Simulation summary

## Ag1 Al3 Cu1 (P3m1, no. 156)
PET-OMat-S (machine-learned potential) results
volume: 17 Å³ per atom